crystal & symmetry & case & theory & remark & result \\
\hline
MgIn$_{2}$O$_{4}$ & Fd-3m, no. 227 & using the CdIn$_{2}$O$_{4}$ cell parameters & HSE06 hybrid DFT & - & calculated band gap E$_{g}$ 3.05 eV \\
Sc$_{4}$HfAg & P4/mmm, no. 123 & - & GGA-PBEsol & - & average DOS within approximately ±0.2 eV of the Fermi level 1.545 states/eV per atom; Voigt–Reuss–Hill shear modulus 33.28 GPa; Young's modulus (Voigt–Reuss–Hill average) 86.11 GPa; elastic stiffness constant C$_{11}$ 113.6 GPa; elastic stiffness constant C$_{12}$ 32.47 GPa; elastic stiffness constant C$_{13}$ 58.49 GPa \\
AsTe2 & C2/m & +1.5% shear strain between [001] and [010] & GGA-PBEsol & - & min. optical phonon freq. at Γ (imag. as negative) 43.60 cm^-1 \\
Hf6TeSe3 & Amm2 & on the lattice of Ti6TeSe3 & rev-vdW-DF2 & - & calculated band gap E$_{g}$ 0.00 eV \\
Sr2TaNbF14 & Pm & +1.5% biaxial strain in the (001) plane & GGA-PBEsol & - & calculated smallest direct gap 4.976 eV \\
LaC$_{8}$ & P6/mmm, no. 191 & - & vdW-DF3-opt2 & - & formation energy -0.10 eV per atom \\
Cs₂AuScH₆ & Cm & - & r2SCAN meta-GGA & doubtful & conduction-band effective mass 1.40 m_e \\
AgAlGeO$_{4}$ & I-4, no. 82 & - & GGA-PBEsol & - & elastic stiffness constant C$_{33}$ 91.85 GPa; elastic stiffness constant C$_{44}$ 29.55 GPa; ν$_{VRH}$ 0.355; v$_{L}$ (polycrystal) 4.902 km/s; polycrystalline shear wave velocity 2.324 km/s; elastic Debye temperature θ$_{D}$ 321.5 K \\
MnAlSn & I4mm, no. 107 & - & DFT-LDA & doubtful & directional harmonic mean hole mass ⟨1/m$_{h}$*⟩⁻¹ 1.253 m_e \\
CaCu2Se2 & P-3m1 & - & DFT-LDA & - & directional harmonic mean hole mass ⟨1/m$_{h}$*⟩⁻¹ 0.224 m_e; elastic stiffness constant C$_{11}$ 138.6 GPa; elastic stiffness constant C$_{12}$ 58.45 GPa; elastic stiffness constant C$_{13}$ 51.37 GPa; elastic stiffness constant C$_{33}$ 133.2 GPa \\
BaSr$_{3}$H$_{4}$N$_{4}$ & Imm2, no. 44 & - & MS-PBEl & - & formation energy -0.60 eV per atom \\
Mg3SnO & Pm-3m & - & HSE06 hybrid DFT & without LO-TO splitting & highest optical phonon frequency at Γ 312 cm^-1 \\
Y$_{2}$LuAlS$_{6}$ & R3, no. 146 & - & GGA-PBEsol & - & volume per atom 22.0 Å^3/atom \\
Ba2PdO4 & Cmmm & - & DFT-LDA & without LO-TO splitting & highest optical phonon frequency at Γ 503 cm^-1 \\
moncheite (PtTe$_{2}$) & - & - & HSE12+SOC & - & average DOS within approximately ±0.2 eV of the Fermi level 0.292 states/eV per atom; average Fermi velocity 4.914 10⁵ m/s \\
NaGeH$_{3}$ & R3m, no. 160 & - & GGA-PBEsol & - & calculated smallest direct gap 2.255 eV \\